DFT results

* an antiparallel bilayer of CdI2-type ZnBr2 in AbC AcB stacking, sites lettered from the bottom, anions in capitals: rev-vdW-DF2 (remark: not checked against measurements) valence band maximum relative to the vacuum above -7.119 eV, conduction band minimum relative to the vacuum above -3.890 eV
* ZrS2-supported HfSSe layer (S-Hf-Se bottom to top) in AbC AbC registry, stacking listed bottom to top, anions in uppercase, layers strained to a common in-plane lattice constant: LDA (remark: not checked against measurements) valence band maximum relative to the vacuum above -5.819 eV, conduction band minimum relative to the vacuum above -5.558 eV